First-principles data

Si (Fd-3m), In on Si's site at the perfect screw dislocation, Burgers vector 1/2⟨110⟩, line along ⟨110⟩, core structure: glide set, reconstructed with a double period, one defect per 15.4 Å of line / r2SCAN / distance from In to its nearest atom (at the core, charge -1) 2.52 Å / Löwdin charge of In (at the core, charge -1) -0.04 e / distance of its best site from the core's centre (charge -1) 0.9 Å / excess Voronoi volume of its best site in the clean core (charge -1) 4.7 %